First-principles data

## TiN (100), bare, reaction Mo(CO)6 → Mo(CO)5* + CO* at a full inhibitor layer of butylamine (bound by BuNH2 → C4H10N* + ½ H2; 5.6 per nm²), 1.78 nm² slab cell, gas phase at 10 Pa
transition-state theory on optB88-vdW//r2SCAN+rVV10 results
remark: not checked against measurements; from a constrained structure, not a true saddle; its electronic state is in doubt; with estimated vibrations
log10 of the rate constant from the adsorbed state in s⁻¹ at 250 °C: -29.0

## bare Cu(111), reaction [C6H6N]* + RuCpEt(CO)2 → Et* + [C6H6N]Ru(C5H5)(CO)2 (RuCpEt(CO)2 = dicarbonyl(cyclopentadienyl)(ethyl)ruthenium) at a full inhibitor layer of aniline (bound by aniline → C6H6N* + ½ H2; 5.4 per nm²), less one molecule per cell,, 1.48 nm² cell, gas at 10 Pa
transition-state theory on rev-vdW-DF2//r2SCAN+rVV10 results
remark: not checked against measurements; a lower path may exist; a surface atom is drawn up, over an unknown barrier; from a constrained structure, not a true saddle; with estimated vibrations
log10 of the rate constant from the adsorbed state in s⁻¹ at 250 °C: -26.1

## amorphous Al2O3 with 7.2 OH per nm², reaction O-H* + AlMe2(OiPr) → O-AlMe(OiPr)* + CH4 (AlMe2(OiPr) = isopropoxodimethylaluminium) at a full inhibitor layer of (dimethylamino)trimethylsilane (bound by SiMe3(NMe2) + H* → SiC3H9* + C2H7N; 2.7 per nm²), 1.11 nm² cell, gas at 10 Pa
transition-state theory on optB88-vdW//r2SCAN+rVV10 results
remark: not checked against measurements; one patch of a glass that a learned potential made; the slab has a lower form; with estimated vibrations
log10 of the rate constant from the adsorbed state in s⁻¹ at 250 °C: -0.2

## amorphous HfO2 with 6.7 OH per nm², reaction O-[C3H9Si]* + GaMe3 → O-GaMe2* + [C3H9Si]Me (GaMe3 = trimethylgallium) at a full inhibitor layer of (dimethylamino)trimethylsilane (bound by SiMe3(NMe2) + H* → SiC3H9* + C2H7N; 2.5 per nm²), less one molecule per cell,, 1.19 nm² cell, gas at 10 Pa
transition-state theory on ωB97M-V//r2SCAN+rVV10 results
remark: not checked against measurements; one patch of a glass that a learned potential made; with estimated vibrations
log10 of the rate constant from the adsorbed state in s⁻¹ at 250 °C: -10.5

## clean (0001) surface of ruthenium, reaction [C2H5O]* + HfCl4 → Cl* + [C2H5O]HfCl3 at a full inhibitor layer of ethanol (bound by EtOH → C2H5O* + ½ H2; 5.7 per nm²), 1.57 nm² slab cell, gas phase at 10 Pa
transition-state theory on rev-vdW-DF2//r2SCAN+rVV10 results
remark: not checked against measurements; a lower path may exist; from a constrained structure, not a true saddle; the top may be a constrained point on the way into the layer; with estimated vibrations
log10 of the rate constant from the adsorbed state in s⁻¹ at 250 °C: 9.0

## native oxide of molybdenum, modeled as amorphous MoO₃ with 4.1 OH per nm², reaction MoCl5 → MoCl4* + Cl* at a full inhibitor layer of acetic acid (bound by AcOH + OH* → C2H3O2* + H2O; 4.1 per nm²), less one molecule per cell,, 1.46 nm² slab cell, gas phase at 10 Pa
transition-state theory on HSE06-D3(BJ)//r2SCAN+rVV10 results
remark: not checked against measurements; from a constrained structure, not a true saddle; its electronic state is in doubt; may be too low, as electrons probably enter the slab's coarsely sampled conduction band; one patch of a glass that a learned potential made; the reference layer relaxed to a lower form; with estimated vibrations
log10 of the rate constant from the adsorbed state in s⁻¹ at 400 °C: 10.1

## clean (110) surface of tungsten, reaction [C6H13S]* + Hf(NMe2)4 → NMe2* + [C6H13S]Hf(NMe2)3 (Hf(NMe2)4 = tetrakis(dimethylamido)hafnium) at a full inhibitor layer of hexanethiol (bound by HexSH → C6H13S* + ½ H2; 6.1 per nm²), 1.48 nm² slab cell, gas phase at 10 Pa
transition-state theory on optB88-vdW//r2SCAN+rVV10 results
remark: not checked against measurements; from a constrained structure, not a true saddle; with estimated vibrations
log10 of the rate constant from the adsorbed state in s⁻¹ at 250 °C: -106.2

## 2×1 reconstruction of the Si₀.₅Ge₀.₅ (100) surface terminated with one hydrogen per dimerized atom, reaction Si-H* + HfCp(NMe2)3 → Si-Hf(C5H5)(NMe2)2* + HNMe2 (HfCp(NMe2)3 = (cyclopentadienyl)tris(dimethylamido)hafnium), 1.22 nm² slab cell, gas phase at 10 Pa
transition-state theory on optB88-vdW//r2SCAN+rVV10 results
remark: r2SCAN+rVV10 missed its lab check on sticking probabilities; one random arrangement of the alloy; with estimated vibrations
log10 of the rate constant from the adsorbed state in s⁻¹ at 250 °C: 6.8

## clean (110) surface of molybdenum, reaction [C4H9S]* + InMe3 → Me* + [C4H9S]InMe2* (InMe3 = trimethylindium) at a full inhibitor layer of butanethiol (bound by BuSH → C4H9S* + ½ H2; 5.9 per nm²), less one molecule per cell,, 1.54 nm² slab cell, gas phase at 10 Pa
transition-state theory on rev-vdW-DF2//r2SCAN+rVV10 results
remark: not checked against measurements; from a constrained structure, not a true saddle; the top may be a constrained point on the way into the layer; with estimated vibrations
log10 of the rate constant from the adsorbed state in s⁻¹ at 250 °C: 3.4

## a-Si₂N₂O with NH₂, OH and NH surface densities of 1.7, 3.4 and 3.4 nm⁻², reaction N-H* + Hf(OtBu)4 → N-Hf(OtBu)3* + tBuOH (Hf(OtBu)4 = tetrakis(tert-butoxo)hafnium), 1.18 nm² slab cell, gas phase at 10 Pa
transition-state theory on ωB97M-V//r2SCAN+rVV10 results
remark: r2SCAN+rVV10 missed its lab check on sticking probabilities; a lower, reacted state exists; crowded by its periodic images; its edge-sharing tetrahedra may be unusually reactive; one patch of a glass that a learned potential made; the slab has a lower form; with estimated vibrations
log10 of the rate constant from the adsorbed state in s⁻¹ at 250 °C: 5.8

## amorphous Si₃N₄ film surface with NH₂ and NH site densities of 4.3 and 4.3 nm⁻², respectively, reaction NH2* + APTES → C9H22NO3Si* + NH3 (APTES = (3-aminopropyl)triethoxysilane), 1.16 nm² slab cell, gas phase at 10 Pa
transition-state theory on ωB97M-V//r2SCAN+rVV10 results
remark: r2SCAN+rVV10 missed its lab check on sticking probabilities; a higher saddle may lie on the way; crowded by its periodic images; its edge-sharing tetrahedra may be unusually reactive; one patch of a glass that a learned potential made; the slab has a lower form
log10 of the rate constant from the adsorbed state in s⁻¹ at 250 °C: -4.4

## native cobalt oxide, modelled as wurtzite CoO(0001) with 5.7 bridging OH/nm², reaction Ru(tmm)(CO)3 → Ru(tmm)(CO)2* + CO (Ru(tmm)(CO)3 = tricarbonyl(trimethylenemethane)ruthenium) at a full inhibitor layer of butanethiol (bound by BuSH + OH* → C4H9S* + H2O; 5.7 per nm²), 1.40 nm² slab cell, gas phase at 10 Pa
transition-state theory on HSE06-D3(BJ)//r2SCAN+rVV10 results
remark: not checked against measurements; a structure isn't fully relaxed; from a constrained structure, not a true saddle; with estimated vibrations
log10 of the rate constant from the adsorbed state in s⁻¹ at 250 °C: -72.7

## Si(100)-(2×1), with one OH and one H on each dimer, and every OH on the same side of the row, reaction Si-H* + RuCp2 → Si-Ru(C5H5)* + CpH (with further changes of bonds; RuCp2 = bis(cyclopentadienyl)ruthenium), 1.18 nm² cell, gas at 10 Pa
transition-state theory on rev-vdW-DF2//r2SCAN+rVV10 results
remark: this method missed its lab check on sticking probabilities
log10 of the rate constant from the adsorbed state in s⁻¹ at 250 °C: -8.0

## bare TaN(100) (cubic, distorted), reaction HfCp2Cl2 → Hf(C5H5)Cl2* + C5H5* (HfCp2Cl2 = dichlorobis(cyclopentadienyl)hafnium), 1.54 nm² slab cell, gas phase at 10 Pa
transition-state theory on optB88-vdW//r2SCAN+rVV10 results
remark: r2SCAN+rVV10 missed its lab check on sticking probabilities; a higher saddle may lie on the way; a structure isn't fully relaxed; its electronic state is in doubt; the ideal slab's distortion is peculiar to this cell; the saddle covers only part of the step; with estimated vibrations
log10 of the rate constant from the adsorbed state in s⁻¹ at 250 °C: 9.3

## bare (100)-oriented Ge surface reconstructed into a p(2×2) pattern of tilted dimers, reaction Si2H6 → SiH3* + SiH3*, 1.28 nm² slab cell, gas phase at 10 Pa
transition-state theory on HSE06-D3(BJ)//r2SCAN+rVV10 results
remark: r2SCAN+rVV10 missed its lab check on sticking probabilities; a higher saddle may lie on the way; a lower path may exist; an unconfirmed saddle; with estimated vibrations
log10 of the rate constant from the adsorbed state in s⁻¹ at 250 °C: 3.0

## methylated amorphous SiO2 (a model of SiOCH), with 2.8 Si-CH3 and 1.4 OH per nm², carrying the product of O-H* + Mo(cht)(CO)3 → O-Mo(CO)3(cht·H)*, reaction Mo(CO)3(cht·H)* + H2 → Mo(CO)2(cht·H)(H2)* + CO, 1.45 nm² cell, gas at 10 Pa
transition-state theory on optB88-vdW//r2SCAN+rVV10 results
remark: not checked against measurements; an unconfirmed saddle; one patch of a glass that a learned potential made; the ligand could probably leave far faster unaided; the precursor's own reaction is doubtful; the slab may have a lower form; with estimated vibrations
log10 of the rate constant from the adsorbed state in s⁻¹ at 250 °C: 0.9